Cu8Ag [No. 139] by r2SCAN meta-GGA => Im ε_inter at ħω = 3 eV 6.4, Im ε_inter at ħω = 5 eV 6.7
La2Y2Pt3 [No. 199] by r2SCAN meta-GGA => Im ε_inter at ħω = 0.5 eV 64, Im ε_inter at ħω = 0.75 eV 60, Im ε_inter at ħω = 1 eV 44, Im ε_inter at ħω = 1.25 eV 31, Im ε_inter at ħω = 1.5 eV 29, Im ε_inter at ħω = 2 eV 15
Mg8Pt2Zn [No. 71] by r2SCAN meta-GGA => Im ε_inter at ħω = 0.5 eV 119, Im ε_inter at ħω = 0.75 eV 74, Im ε_inter at ħω = 1 eV 38, Im ε_inter at ħω = 1.25 eV 26, Im ε_inter at ħω = 1.5 eV 19, Im ε_inter at ħω = 2 eV 17
ScMg8Pt6 [No. 148] by r2SCAN meta-GGA => Im ε_inter at ħω = 3 eV 11, Im ε_inter at ħω = 5 eV 4.1